Q: What does r²SCAN + Landauer transport give for Mo at the Σ3 (112)[1-10] symmetric tilt grain boundary in fcc Cu (substituting for Cu, 3.19 solute atoms per nm²) (remark: this method missed its lab check on pure metals' clean boundaries; what a magnetic solute adds depends strongly on the functional; the functionals differ on the solute's moment; may not be converged)?
A: The solute contribution to the specific grain boundary resistance is 0.949 fΩ m², the areal resistance is 1.05 fΩ m², the ⟨R⟩, average electron reflection probability is 54.3 % and the Landauer conductance per unit area is 0.5151 ×10¹⁵ S/m².